| Compound | Method | Length of the newly formed Rh–Si bond in the first product [angstrom] | Rh-Si Mayer BO (bond formed, product 1) | Partial atomic charge (Hirshfeld) on Rh in product 1 [e] | Si-Cl distance (new bond, second product) [angstrom] | Mayer's bond order for the new silicon-chlorine bond in the second-listed product | Hirshfeld charge on Si in the second product [e] |
|---|---|---|---|---|---|---|---|
| silylation channel of the gas-phase RhCl(CO)2 + Si2H6 reaction leading to Rh(SiH3)(CO)2 + SiH3Cl | ωB97X-D3(BJ) | 2.29 | 1.06 | 0.07 | 2.05 | 1.13 | 0.34 |